Calculated properties

Formula & System & Theory & Remark & Result \\
\hline
bismuth cluster containing 4 atoms, supported on cobalt(0001) & putative global minimum, unreacted with the surface & r2SCAN+rVV10 & this method missed its lab check; a larger cell may hold a lower, longer shape & E$_b$/n relative to isolated adatoms (positive = attractive) 0.13 eV; energy to remove one atom from the cluster as an isolated adatom 0.19 eV; per-atom atomization energy of the supported cluster, to free atoms and the bare surface 3.71 eV; dissociation energy into adsorbed 2-atom and 2-atom clusters 0.17 eV \\
4-atom rhodium nucleus on the clean distorted cubic TaN(100) surface & putative global minimum, unreacted with the surface & RPBE & the same calculation in r2SCAN+rVV10 missed its lab check; a soft, vacancy-free slab, unlike the real crystal & E$_b$/n relative to isolated adatoms (positive = attractive) 0.41 eV; E$_f$/atom, referenced to the bulk metal 0.73 eV; per-atom atomization energy of the supported cluster, to free atoms and the bare surface 4.25 eV \\
ruthenium cluster (n = 5) on a bare AlN(10$\bar{1}$0) substrate & putative global minimum, unreacted with the surface & rev-vdW-DF2 & the same calculation in r2SCAN+rVV10 missed its lab check; a larger cell may hold a lower, longer shape & E$_b$/n relative to isolated adatoms (positive = attractive) 1.53 eV; energy to remove one atom from the cluster as an isolated adatom 2.35 eV; E$_f$/atom, referenced to the bulk metal 2.06 eV; per-atom atomization energy of the supported cluster, to free atoms and the bare surface 5.09 eV; dissociation energy into adsorbed 3-atom and 2-atom clusters 3.06 eV \\
Au_6/hydroxylated α-Al$_2$O$_3$(0001) with 15.3 μ-OH per nm² & putative global minimum, unreacted with the surface & PBEsol & the same calculation in r2SCAN+rVV10 missed its lab check; a larger cell may hold a lower, longer shape & E$_b$/n relative to isolated adatoms (positive = attractive) 1.57 eV; energy to remove one atom from the cluster as an isolated adatom 2.36 eV; E$_f$/atom, referenced to the bulk metal 1.31 eV; per-atom atomization energy of the supported cluster, to free atoms and the bare surface 2.42 eV; dissociation energy into adsorbed 4-atom and 2-atom clusters 1.18 eV; dissociation energy into adsorbed 3-atom and 3-atom clusters 2.79 eV \\
Co_2 supported on α-cristobalite SiO$_2$(101) with Si-CH$_3$ groups at a coverage of 4.9 nm⁻² & putative global minimum, unreacted with the surface & rev-vdW-DF2 & the same calculation in r2SCAN+rVV10 missed its lab check; rests on an intact structure that is metastable against reacting with the surface; a cluster changed between flat and heaped in this method & E$_b$/n relative to isolated adatoms (positive = attractive) 1.35 eV; energy to remove one atom from the cluster as an isolated adatom 2.71 eV; E$_f$/atom, referenced to the bulk metal 3.48 eV; per-atom atomization energy of the supported cluster, to free atoms and the bare surface 1.69 eV \\
Cu 5-mer on Si(111) with a complete CH$_3$ termination of one CH$_3$ on every top Si atom & putative global minimum, unreacted with the surface & PBEsol & the same calculation in r2SCAN+rVV10 missed its lab check; an atom lies within the surface; may include a change of the surface itself; includes the cost of raising sunken adatoms to the surface; a cluster changed between flat and heaped in this method; the flat form may be barely stable, or a saddle & E$_b$/n relative to isolated adatoms (positive = attractive) -0.53 eV; energy to remove one atom from the cluster as an isolated adatom -0.12 eV \\
a 2-atom Ti cluster on monolayer MoS2 & lowest form found, unreacted with the surface & HSE06+D3(BJ)//r2SCAN+rVV10 & the same calculation in r2SCAN+rVV10 missed its lab check; rests on an intact structure that is metastable against reacting with the surface & E$_b$/n relative to isolated adatoms (positive = attractive) 0.44 eV; energy to remove one atom from the cluster as an isolated adatom 0.87 eV; per-atom atomization energy of the supported cluster, to free atoms and the bare surface 2.85 eV \\
bismuth cluster containing 2 atoms, supported on tantalum(110) & putative global minimum, unreacted with the surface & RPBE & the same calculation in r2SCAN+rVV10 missed its lab check & E$_b$/n relative to isolated adatoms (positive = attractive) 0.02 eV; energy to remove one atom from the cluster as an isolated adatom 0.03 eV; per-atom atomization energy of the supported cluster, to free atoms and the bare surface 3.63 eV \\
adsorbed zinc cluster of 2 atoms on single-layer WSe$_2$ & putative global minimum, unreacted with the surface & HSE06+D3(BJ)//r2SCAN+rVV10 & the same calculation in r2SCAN+rVV10 missed its lab check; the program warned about an electronic state & E$_b$/n relative to isolated adatoms (positive = attractive) -0.06 eV; energy to remove one atom from the cluster as an isolated adatom -0.12 eV; per-atom atomization energy of the supported cluster, to free atoms and the bare surface 0.37 eV \\
bismuth cluster containing 6 atoms, supported on molybdenum(110) & putative global minimum, unreacted with the surface & r2SCAN+rVV10 & this method missed its lab check & E$_b$/n relative to isolated adatoms (positive = attractive) -0.08 eV; per-atom atomization energy of the supported cluster, to free atoms and the bare surface 4.32 eV; dissociation energy into adsorbed 4-atom and 2-atom clusters 0.23 eV; dissociation energy into adsorbed 3-atom and 3-atom clusters 0.24 eV \\
titanium cluster containing 3 atoms, supported on tungsten(110) & putative global minimum, unreacted with the surface & RPBE & the same calculation in r2SCAN+rVV10 missed its lab check & E$_b$/n relative to isolated adatoms (positive = attractive) 0.19 eV; energy to remove one atom from the cluster as an isolated adatom 0.37 eV; E$_f$/atom, referenced to the bulk metal -0.30 eV; per-atom atomization energy of the supported cluster, to free atoms and the bare surface 5.11 eV \\
cluster of 5 Ag atoms on the clean Ti termination of TiN(111) & putative global minimum, unreacted with the surface & RPBE & the same calculation in r2SCAN+rVV10 missed its lab check; the program warned about an electronic state; the slab's magnetism may be an artefact & E$_b$/n relative to isolated adatoms (positive = attractive) 0.02 eV; E$_f$/atom, referenced to the bulk metal -0.50 eV; per-atom atomization energy of the supported cluster, to free atoms and the bare surface 2.52 eV; dissociation energy into adsorbed 3-atom and 2-atom clusters -0.04 eV \\
a 3-atom Ni cluster on bare WC(0001), ending in W & lowest form found, unreacted with the surface & RPBE & the same calculation in r2SCAN+rVV10 missed its lab check & E$_b$/n relative to isolated adatoms (positive = attractive) 0.12 eV; energy to remove one atom from the cluster as an isolated adatom 0.28 eV; E$_f$/atom, referenced to the bulk metal -0.09 eV; per-atom atomization energy of the supported cluster, to free atoms and the bare surface 4.23 eV \\
palladium cluster containing 6 atoms, supported on ruthenium(0001) & putative global minimum, unreacted with the surface & r2SCAN+rVV10 & this method missed its lab check; a larger cell may hold a lower, longer shape & E$_b$/n relative to isolated adatoms (positive = attractive) 0.36 eV; energy to remove one atom from the cluster as an isolated adatom 0.60 eV; per-atom atomization energy of the supported cluster, to free atoms and the bare surface 4.47 eV; dissociation energy into adsorbed 4-atom and 2-atom clusters 0.89 eV; dissociation energy into adsorbed 3-atom and 3-atom clusters 0.87 eV \\
adsorbed iridium cluster of 6 atoms on single-layer MoSe$_2$ & putative global minimum, unreacted with the surface & PBEsol & the same calculation in r2SCAN+rVV10 missed its lab check; rests on an intact structure that is metastable against reacting with the surface & E$_b$/n relative to isolated adatoms (positive = attractive) 1.71 eV; energy to remove one atom from the cluster as an isolated adatom 2.53 eV; dissociation energy into adsorbed 4-atom and 2-atom clusters 4.20 eV \\
gold cluster (n = 2) on a bare GaAs(110) substrate & putative global minimum, unreacted with the surface & r2SCAN+rVV10 & this method missed its lab check & E$_b$/n relative to isolated adatoms (positive = attractive) 0.48 eV; energy to remove one atom from the cluster as an isolated adatom 0.96 eV; E$_f$/atom, referenced to the bulk metal 0.87 eV; per-atom atomization energy of the supported cluster, to free atoms and the bare surface 2.95 eV \\
supported Ir_5 cluster on bare m-HfO$_2$($\bar{1}$11) & putative global minimum, unreacted with the surface & PBEsol & the same calculation in r2SCAN+rVV10 missed its lab check; rests on an intact structure that is metastable against reacting with the surface & E$_b$/n relative to isolated adatoms (positive = attractive) 2.29 eV; energy to remove one atom from the cluster as an isolated adatom 2.86 eV; dissociation energy into adsorbed 3-atom and 2-atom clusters 3.11 eV \\
Ta_2 cluster on the clean wurtzite ZnO(10$\bar{1}$0) surface & lowest-energy configuration found, surface reaction allowed & r2SCAN+rVV10 & this method missed its lab check; it reacts with the surface, and a lower structure may well be missing & E$_b$/n relative to isolated adatoms (positive = attractive) 0.99 eV; E$_f$/atom, referenced to the bulk metal -0.40 eV; per-atom atomization energy of the supported cluster, to free atoms and the bare surface 8.70 eV \\
adsorbed iridium cluster of 4 atoms on single-layer WS$_2$ & putative global minimum, unreacted with the surface & HSE06+D3(BJ)//r2SCAN+rVV10 & the same calculation in r2SCAN+rVV10 missed its lab check & E$_b$/n relative to isolated adatoms (positive = attractive) 1.29 eV; per-atom atomization energy of the supported cluster, to free atoms and the bare surface 4.03 eV \\
cluster of 4 Ag atoms on a 4H-SiC(0001) surface whose top-layer Si atoms are each terminated by a single H & putative global minimum, unreacted with the surface & r2SCAN+rVV10 & this method missed its lab check & E$_b$/n relative to isolated adatoms (positive = attractive) 1.13 eV; energy to remove one atom from the cluster as an isolated adatom 1.82 eV; E$_f$/atom, referenced to the bulk metal 1.67 eV; per-atom atomization energy of the supported cluster, to free atoms and the bare surface 1.50 eV; dissociation energy into adsorbed 2-atom and 2-atom clusters 1.18 eV \\
Ni_5 supported on single-layer h-BN & putative global minimum, unreacted with the surface & rev-vdW-DF2 & the same calculation in r2SCAN+rVV10 missed its lab check & E$_b$/n relative to isolated adatoms (positive = attractive) 1.58 eV; energy to remove one atom from the cluster as an isolated adatom 1.91 eV; E$_f$/atom, referenced to the bulk metal 2.16 eV; dissociation energy into adsorbed 3-atom and 2-atom clusters 2.85 eV \\
Mn_6 on graphene & putative global minimum, unreacted with the surface & r2SCAN+rVV10 & this method missed its lab check & E$_b$/n relative to isolated adatoms (positive = attractive) 1.24 eV; energy to remove one atom from the cluster as an isolated adatom 2.16 eV; per-atom atomization energy of the supported cluster, to free atoms and the bare surface 1.65 eV; dissociation energy into adsorbed 4-atom and 2-atom clusters 3.18 eV; dissociation energy into adsorbed 3-atom and 3-atom clusters 2.97 eV \\
tungsten cluster containing 5 atoms, supported on rhodium(111) & putative global minimum, unreacted with the surface & PBEsol & the same calculation in r2SCAN+rVV10 missed its lab check; rests on an intact structure that is metastable against reacting with the surface & E$_b$/n relative to isolated adatoms (positive = attractive) 0.43 eV; energy to remove one atom from the cluster as an isolated adatom 0.71 eV; E$_f$/atom, referenced to the bulk metal 1.45 eV; per-atom atomization energy of the supported cluster, to free atoms and the bare surface 7.70 eV; dissociation energy into adsorbed 3-atom and 2-atom clusters 1.55 eV \\
cobalt cluster (n = 4) on a bare TiC(100) substrate & putative global minimum, unreacted with the surface & r2SCAN+rVV10 & this method missed its lab check; rests on an intact structure that is metastable against reacting with the surface & E$_b$/n relative to isolated adatoms (positive = attractive) 0.88 eV; energy to remove one atom from the cluster as an isolated adatom 1.44 eV; per-atom atomization energy of the supported cluster, to free atoms and the bare surface 3.84 eV; dissociation energy into adsorbed 2-atom and 2-atom clusters 1.76 eV \\